| formula | space group | theory | result |
|---|---|---|---|
| Ca4N2HBr | R-3m, no. 166 | r2SCAN shifted to the HSE06 gap | ordinary refractive index at 589 nm 2.21; refractive index along the c axis at 589 nm 2.29 |
| C11H18INO6 | P21 | r2SCAN+rVV10 | calculated lowest direct bandgap 4.31 eV; calculated energy gap including spin-orbit interaction 4.27 eV |
| Cr4OF11 | P1, no. 1 | r2SCAN+U | pressure derivative of the band gap -1.1 meV/GPa; calculated V(dE_g/dV) 0.05 eV; d ln M/d ln V 0.06; bulk modulus (K) 46.1 GPa |
| potassium sodium cerium chloride (K2NaCeCl6) | P21/c, no. 14 | r2SCAN+U | volume per atom 29.7 Å^3/atom |
| rubidium barium rhodium hydride (RbBaRhH6) | F-43m, no. 216 | DFT-r2SCAN | valence-band separation E_v1 − E_v2 0.00 eV |
| lead iron plutonium oxide (PbFePuO5) | C2/c, no. 15 | r2SCAN+U | Fe–O nearest-neighbor distance 1.87 Å; Pu–O nearest-neighbor distance 2.11 Å; Pb–O nearest-neighbor distance 2.41 Å |
| C16H15FN4O | P-1 | r2SCAN+rVV10 | heat of formation -0.16 eV per atom |
| B2 ScIr | Pm-3m, no. 221 | DFT-r2SCAN | real part ε_1 of the complex permittivity for 633 nm light -10; ε″(633 nm) 12 |